Computed values

Q: What does r²SCAN give for a neutral Ta vacancy in TaNbO4 in I41/a (Ta-rich)?
A: The defect formation energy is 2.08 eV.